Calculated properties

reduced-density amorphous InGaZnO₄ (ρ = 5.24 g cm⁻³), In atom (neighbours O at 2.11, 2.14, 2.16, 2.17, 2.25 and 2.30 Å; nearest metal Zn at 3.06 Å; 2.96 Å from the defect) at interstitial H (charge 0; as H on metal; nearest metals Zn at 1.8 Å, In at 2.7 Å, In at 3.0 Å, Zn at 3.4 Å and Zn at 3.5 Å) by r2SCAN meta-GGA (remark: a learned potential made the glass; this form is never the stable one in HSE06) → Ns↑ − Ns↓ in the atom's PAW sphere -0.001 electrons, l = 1 projected spin population in the atom's PAW augmentation sphere -0.002 electrons, d-projected spin population within the atomic PAW sphere -0.001 electrons